DFT results

r²SCAN run on Na4LiAgAl2F12 (R3) finished: bulk modulus = 56 GPa
r²SCAN run on Ca5SnBr4 (I4/m) finished: magnetic moment = 0.00 μB per atom
r²SCAN run on Ga2OF4 (P-3c1) finished: density = 4.90 g/cm³, energy above competing phases = 53 meV/atom, cohesive energy = 4.37 eV/atom
Meep, on r2SCAN run on YMgSi (P6_3/mmc) finished: wire-grid extinction ratio at 365 nm = 30.5 dB, wire-grid transmittance at 365 nm = 65 %
r²SCAN run on ordered Fe3Ge0.5Si0.5 (P4/mmm) finished: formation energy = -0.11 eV per atom
HSE06 run on AlSiCN (P3m1) finished: calculated least direct gap = 5.41 eV, density = 3.25 g/cm³, energy above competing phases = 35 meV/atom
r2SCAN+rVV10 run on Sr2PtAu (Fm-3m), (110) surface finished: surface energy = 0.80 J/m²
r2SCAN0 run on RbErO2 (R-3m) (remark: 4f moments left out) finished: magnetic moment = 0.00 μB per atom